Lu₃Mn₃Ga₂Si (space group P6̄, #174), ε_biax = -3% in the (0001) plane by PET-OMat-S (machine-learned potential) → strain energy 9.595 meV per atom, average in-plane stress (tensile positive) -2.735 GPa
CdZnS2 (space group P3m1), +3% uniaxial strain along [11-20], other dimensions held by GGA-PBEsol (remark: doubtful: it includes the strain energy of another functional's geometry) → strain energy 17.18 meV per atom
MnCo (space group P4/mmm, #123), ε_biax = -1% in the (110) plane by WC (remark: doubtful: it includes the strain energy of another functional's geometry) → strain energy 4.152 meV per atom
Mn2SbPb (space group P-6m2), +2% biaxial strain in the (0001) plane, other dimensions held by PET-OMat-S (machine-learned potential) → strain energy 8.104 meV per atom, average in-plane stress (tensile positive) 2.916 GPa
ordered Mg₀.₅Zn₀.₅O (space group R3m, #160), ε_biax = +1.5% in the (0001) plane by MACE-MPA-0 (machine-learned potential) → strain energy 4.086 meV per atom, average in-plane stress (tensile positive) 3.479 GPa
tetragonal bismuth(III) oxyiodide, ε_biax = -0.8% in the (001) plane by PBE+D3(BJ) → strain energy 1.361 meV per atom, average in-plane stress (tensile positive) -1.042 GPa
VReS₄, two-dimensional crystal, strained +2% along both in-plane axes by MACE-MPA-0 (machine-learned potential) → strain energy 3.146 meV per atom, mean in-plane stress (σxx + σyy)/2 (negative in compression) 1.857 N/m
CoNiAl (space group P3m1, #156), ε_biax = -2.25% in the (101̄0) plane by EAM (force field) → strain energy 10.76 meV per atom, average in-plane stress (tensile positive) -6.709 GPa